Formula & Space group & Case & Theory & Result \\
\hline
(010) orthorhombic Ta2AsP surface & #44 & thickness t = 5.1 Å & PBE & average nearest-neighbor distance 2.506 Å; slab thickness d between the centres of the outermost atoms 3.683 Å; separation of the closest pair of atoms 2.446 Å \\
(0001) hexagonal WSi2 surface & - & thickness t = 6.6 Å & r2SCAN & average nearest-neighbor distance 2.515 Å; slab thickness d between the centres of the outermost atoms 4.538 Å; separation of the closest pair of atoms 2.438 Å \\
(010) orthorhombic Al3CuCoRu surface & #38 & thickness t = 4.1 Å & PBE & average nearest-neighbor distance 2.508 Å; slab thickness d between the centres of the outermost atoms 2.305 Å; separation of the closest pair of atoms 2.463 Å \\
L10 PdPt & P4/mmm & (110) surface, 17.5 Å film & r2SCAN & average nearest-neighbor distance 2.745 Å; slab thickness d between the centres of the outermost atoms 15.79 Å; separation of the closest pair of atoms 2.695 Å \\
(11-20) trigonal AlGaInP3 surface & #156 & thickness t = 7.9 Å & PBEsol & average nearest-neighbor distance 2.365 Å; slab thickness d between the centres of the outermost atoms 6.775 Å; separation of the closest pair of atoms 2.325 Å \\
(010) monoclinic PbSnSi4Ge6 surface & #8 & thickness t = 12.2 Å & PBEsol & average nearest-neighbor distance 2.460 Å; slab thickness d between the centres of the outermost atoms 11.54 Å; separation of the closest pair of atoms 2.386 Å \\
(11-20) trigonal AlInSbAs surface & #156 & thickness t = 6.6 Å & PBE & average nearest-neighbor distance 2.565 Å; slab thickness d between the centres of the outermost atoms 4.908 Å; separation of the closest pair of atoms 2.434 Å \\
(001) rock-salt SnSe surface & #225 & thickness t = 17.8 Å & PBEsol & average nearest-neighbor distance 2.797 Å; slab thickness d between the centres of the outermost atoms 14.79 Å; separation of the closest pair of atoms 2.762 Å \\
B33 HfNi & Cmcm & (001) surface, 10.2 Å film & PBE & average nearest-neighbor distance 2.585 Å; slab thickness d between the centres of the outermost atoms 8.025 Å; separation of the closest pair of atoms 2.550 Å \\
(100) monoclinic NiLiO2 surface & #12 & thickness t = 4.7 Å & PBEsol & average nearest-neighbor distance 1.831 Å; slab thickness d between the centres of the outermost atoms 4.346 Å; separation of the closest pair of atoms 1.799 Å \\
HfSiSe & P4/nmm & (100) surface, 5.4 Å film & r2SCAN & average nearest-neighbor distance 2.640 Å; slab thickness d between the centres of the outermost atoms 3.786 Å; separation of the closest pair of atoms 2.518 Å \\
(001) NaCl-type LaS surface & - & thickness t = 8.7 Å & PBEsol & average nearest-neighbor distance 2.822 Å; slab thickness d between the centres of the outermost atoms 6.038 Å; separation of the closest pair of atoms 2.734 Å \\
ZrC & - & (001) surface slab, about 9 Å thick, with tantalum in place of the outermost zirconium & PBE & average nearest-neighbor distance 2.194 Å; height difference Δz between the highest and lowest atoms 6.932 Å; nearest-neighbour separation between a substitutional atom and the host film 2.043 Å \\
Al5InP3As3 & Cm & (010) surface, 12.0 Å film & PBEsol & average nearest-neighbor distance 2.393 Å; slab thickness d between the centres of the outermost atoms 10.97 Å; separation of the closest pair of atoms 2.340 Å \\
rhombohedral FeCl2 & #166 & 2D form, 1-layer-thick film & rev-vdW-DF2 & average nearest-neighbor distance 2.450 Å; height difference Δz between the highest and lowest atoms 2.825 Å; cell length a 3.467 Å \\
(11-20) wurtzite MgTe surface & - & thickness t = 9.1 Å & r2SCAN & average nearest-neighbor distance 2.740 Å; slab thickness d between the centres of the outermost atoms 7.241 Å; separation of the closest pair of atoms 2.716 Å \\
(100) orthorhombic CoVSi surface & #62 & thickness t = 5.9 Å & PBEsol & average nearest-neighbor distance 2.290 Å; slab thickness d between the centres of the outermost atoms 5.668 Å; separation of the closest pair of atoms 2.217 Å \\
(11-20) trigonal Si2CGe surface & #156 & thickness t = 5.2 Å & PBE & average nearest-neighbor distance 2.060 Å; slab thickness d between the centres of the outermost atoms 4.801 Å; separation of the closest pair of atoms 1.737 Å \\
(110) chalcopyrite GaCuSe2 surface & - & thickness t = 4.0 Å & PBEsol & average nearest-neighbor distance 2.339 Å; slab thickness d between the centres of the outermost atoms 2.805 Å; separation of the closest pair of atoms 2.317 Å \\
Hf4PdCd & C2/m & (100) surface, 5.9 Å film & PBE & average nearest-neighbor distance 2.904 Å; slab thickness d between the centres of the outermost atoms 3.666 Å; separation of the closest pair of atoms 2.885 Å \\
(11-20) rhombohedral Pb5S3Se2 surface & #166 & thickness t = 6.3 Å & r2SCAN & average nearest-neighbor distance 2.756 Å; slab thickness d between the centres of the outermost atoms 4.221 Å; separation of the closest pair of atoms 2.583 Å \\
(11-20) wurtzite InSb surface & #186 & thickness t = 4.6 Å & PBEsol & average nearest-neighbor distance 2.776 Å; slab thickness d between the centres of the outermost atoms 2.921 Å; separation of the closest pair of atoms 2.776 Å \\
(110) cubic SnRbCsBr6 surface & #216 & thickness t = 11.8 Å & PBE & average nearest-neighbor distance 2.894 Å; slab thickness d between the centres of the outermost atoms 11.48 Å; separation of the closest pair of atoms 2.625 Å \\
Sb4S3Te3 & Cm & sheet, 3 layers & PBE+D3(BJ) & average nearest-neighbor distance 2.805 Å; height difference Δz between the highest and lowest atoms 26.57 Å; average interlayer spacing 9.667 Å \\
Si3H & - & 2D form, Cl substituted for the outermost H atoms & PBEsol & average nearest-neighbor distance 2.212 Å; height difference Δz between the highest and lowest atoms 11.17 Å; nearest-neighbour separation between a substitutional atom and the host film 2.070 Å \\
(100) orthorhombic Au3K2 surface & #71 & thickness t = 9.7 Å & PBEsol & average nearest-neighbor distance 2.932 Å; slab thickness d between the centres of the outermost atoms 7.860 Å; separation of the closest pair of atoms 2.645 Å \\
(010) monoclinic Ga3InAs3Sb surface & #8 & thickness t = 10.4 Å & PBEsol & average nearest-neighbor distance 2.493 Å; slab thickness d between the centres of the outermost atoms 9.210 Å; separation of the closest pair of atoms 2.413 Å \\
(010) monoclinic SnSiO4 surface & #7 & thickness t = 5.3 Å & PBEsol & average nearest-neighbor distance 1.691 Å; slab thickness d between the centres of the outermost atoms 3.225 Å; separation of the closest pair of atoms 1.615 Å \\
4H-NbSe2 & - & 2D form, 1-layer-thick film & r2SCAN+D3(BJ) & average nearest-neighbor distance 2.601 Å; height difference Δz between the highest and lowest atoms 3.326 Å; cell length a 3.464 Å \\
Ag & - & (0001) film, about 7 Å thick, with In for the outermost Ag & PBE & average nearest-neighbor distance 2.913 Å; height difference Δz between the highest and lowest atoms 5.318 Å; nearest-neighbour separation between a substitutional atom and the host film 3.146 Å \\
D022 VPd3 & I4/mmm & (100) surface, 3.8 Å film & PBEsol & average nearest-neighbor distance 2.511 Å; slab thickness d between the centres of the outermost atoms 2.488 Å; separation of the closest pair of atoms 2.478 Å \\
TiTaCAl & R3m & (11-20) surface, 6.1 Å film & PBE & average nearest-neighbor distance 2.257 Å; slab thickness d between the centres of the outermost atoms 4.620 Å; separation of the closest pair of atoms 2.037 Å \\